r²SCAN+rVV10 predicts that RbNaZn2Sb2 (P-3m1) has an ab-plane hole mass of 0.24 m₀ and a c-axis hole effective mass of 4.4 m₀.
r²SCAN+rVV10 predicts that Y<sub>2</sub>I<sub>3</sub> (C2/m) has an effective hole mass 18° away from the [101] direction of 3.4 m₀, a m*<sub>h</sub>,b of 5.1 m₀ and an effective hole mass 13° away from the [10−1] direction of 14 m₀.
r²SCAN+U+rVV10 gives KVBr<sub>4</sub> (P-1) a m<sub>h</sub>* (3° from a) of 1.6 m₀, a hole effective mass at 5 degrees from the direction perpendicular to the ab plane of 3.8 m₀ and a hole effective mass at 18° from the b axis of 9.3 m₀.
r²SCAN+rVV10 gives RbAgPbCl<sub>6</sub> (P312) an ab-plane hole mass of 13 m₀ and a c-axis hole effective mass of 28 m₀.
DFT (r2SCAN) predicts that Sc3CrS6 (R-3) has an ab-plane hole mass of 1.1 m₀ and a c-axis hole effective mass of 0.55 m₀.
r²SCAN+U gives KCrSnO<sub>4</sub> (Pm) a m*<sub>h</sub>,b of 2.6 m₀.
DFT (r2SCAN) predicts that K<sub>3</sub>Sc<sub>2</sub>NpS<sub>6</sub> (C2/m) has a hole mass along the a-axis of 5.2 m₀.
DFT (r2SCAN) gives ZnIrTaO6 (P42nm) an ab-plane hole mass of 7.9 m₀ and a c-axis hole effective mass of 1.6 m₀.
r²SCAN+U gives Rb<sub>2</sub>TlFeF<sub>6</sub> (P2<sub>1</sub>/c) a m*<sub>h</sub>,b of 1.4 m₀, a hole effective mass at 2° from the c axis of 1.4 m₀ and a hole eff. mass (2° from bc-plane normal) of 1.7 m₀.
r²SCAN+rVV10 gives C<sub>2</sub>H<sub>6</sub>N<sub>8</sub>O<sub>5</sub> (P-1) a m<sub>h</sub>* (24° from b*) of 18 m₀, an effective hole mass 8° away from the [111] direction of 32 m₀ and an effective hole mass 21° away from the [10−1] direction of 46 m₀.
DFT (r2SCAN) gives CaTe2O5 (P21/c) a hole eff. mass (19° from bc-plane normal) of 4.0 m₀, a hole effective mass at 19° from the c axis of 5.1 m₀ and a m*<sub>h</sub>,b of 6.5 m₀.
DFT (r2SCAN) gives RbLaSi(CN<sub>2</sub>)<sub>4</sub> (I-4) an ab-plane hole mass of 4.2 m₀ and a c-axis hole effective mass of 10 m₀.
r²SCAN+rVV10 gives SrCa<sub>3</sub>Br<sub>8</sub> (R-3m) an ab-plane hole mass of 2.2 m₀ and a c-axis hole effective mass of 0.62 m₀.
DFT (r2SCAN) gives CaTa2O6 (P42/mnm) an ab-plane hole mass of 2.3 m₀ and a c-axis hole effective mass of 2.7 m₀.
r²SCAN+rVV10 gives Sr3TaAs3O (Pnma) a c-axis hole effective mass of 0.72 m₀, a hole mass along the a-axis of 0.82 m₀ and a m*<sub>h</sub>,b of 3.8 m₀.
r²SCAN+rVV10 predicts that C12H14B2F8N2 (P21/c) has a hole mass along the a-axis of 2.1 m₀ and a m*<sub>h</sub>,b of 7.4 m₀.
DFT (r2SCAN) predicts that Ba<sub>2</sub>TbNbO<sub>6</sub> (I4/m) has an ab-plane hole mass of 3.1 m₀ and a c-axis hole effective mass of 2.5 m₀.
DFT (r2SCAN) predicts that CaCu<sub>2</sub>SnS<sub>4</sub> (I-42m) has an ab-plane hole mass of 1.4 m₀ and a c-axis hole effective mass of 0.76 m₀.
DFT (r2SCAN) predicts that BiInGa2S6 (C2/c) has a hole eff. mass (16° from bc-plane normal) of 0.83 m₀, a hole effective mass at 16° from the c axis of 1.9 m₀ and a m*<sub>h</sub>,b of 2.3 m₀.
DFT (r2SCAN) gives Kurrol's salt (NaPO<sub>3</sub>) (P2<sub>1</sub>/c) a hole effective mass m<sub>h</sub>* normal to the (001) plane of 16 m₀, a m*<sub>h</sub>,b of 25 m₀ and a hole mass along the a-axis of 35 m₀.
r²SCAN+rVV10 predicts that InSb<sub>2</sub>S<sub>4</sub>Cl (C2/m) has a m*<sub>h</sub>,b of 0.94 m₀, a m<sub>h</sub>* normal to the bc plane of 0.99 m₀ and a c-axis hole effective mass of 4.6 m₀.
DFT (r2SCAN) gives AgTeOF3 (P42/n) an ab-plane hole mass of 22 m₀ and a c-axis hole effective mass of 0.75 m₀.
r²SCAN+U gives MgFeVO4 (P41) an ab-plane hole mass of 3.3 m₀ and a c-axis hole effective mass of 10 m₀.
r²SCAN+rVV10 predicts that C<sub>12</sub>H<sub>17</sub>Cl<sub>2</sub>NO<sub>4</sub> (P-1) has an effective hole mass 5° away from the [111] direction of 6.1 m₀, an effective hole mass 16° away from the [1−10] direction of 24 m₀ and an effective hole mass 2° away from the [11−1] direction of 44 m₀.
DFT (r2SCAN) predicts that Cs<sub>2</sub>IF<sub>7</sub> (C2/c) has a m*<sub>h</sub>,b of 13 m₀, a hole effective mass at 19° from the c axis of 23 m₀ and a hole eff. mass (19° from bc-plane normal) of 35 m₀.
r²SCAN+rVV10 predicts that C5H15NO7P2 (P-1) has an effective hole mass 4° away from the [101] direction of 8.1 m₀, a m<sub>h</sub>* (21° from b*) of 14 m₀ and an effective hole mass 29° away from the [11−1] direction of 22 m₀.
DFT (r2SCAN) gives HoTaO<sub>4</sub> (P2/c) a hole effective mass at 36° from the c axis of 1.3 m₀, a m*<sub>h</sub>,b of 3.2 m₀ and a hole eff. mass (36° from bc-plane normal) of 4.1 m₀.
DFT (r2SCAN) predicts that CsGd2F7 (Cmmm) has a hole mass along the a-axis of 3.7 m₀.
r²SCAN+rVV10 predicts that RbTlGeOSeS (C2/m) has a m*<sub>h</sub>,b of 0.22 m₀, a m<sub>h</sub>* (8° from a) of 8.9 m₀ and a hole effective mass at 8 degrees from the direction perpendicular to the ab plane of 16 m₀.
r²SCAN+rVV10 gives CsInNbCl<sub>6</sub> (C2/c) a m*<sub>h</sub>,b of 2.5 m₀, a m<sub>h</sub>* normal to the bc plane of 6.2 m₀ and a c-axis hole effective mass of 41 m₀.
r²SCAN+rVV10 gives FrTaSiS<sub>5</sub> (P-1) a hole effective mass at 10° from the c axis of 0.57 m₀, a m<sub>h</sub>* (9° from a) of 3.2 m₀ and a m<sub>h</sub>* (3° from b*) of 11 m₀.
DFT (r2SCAN) gives MnInTiSe3 (P21/m) an effective hole mass 26° away from the [101] direction of 0.75 m₀, a m*<sub>h</sub>,b of 1.3 m₀ and an effective hole mass 10° away from the [10−1] direction of 11 m₀.